{"formula": "La₆Sn₃O₂", "sg": "#139", "xc": "r2SCAN", "a-axis plasma energy [eV]": 2.6, "plasma frequency ω_p along c [eV]": 1.0}
{"formula": "Sc₃NiPt₂In₃", "sg": "#189", "xc": "r2SCAN", "plasma frequency [eV]": 4.0, "root-mean-square Fermi velocity [×10⁶ m/s]": 0.38, "logarithmic moment ω_ln of the Eliashberg function [meV]": 13, "ħω̄_2 [meV]": 17, "EPC constant λ × second moment of the phonon energy ⟨ω²⟩ [meV²]": 160, "energy below which phonons contribute 50% of the EPC constant λ [meV]": 14}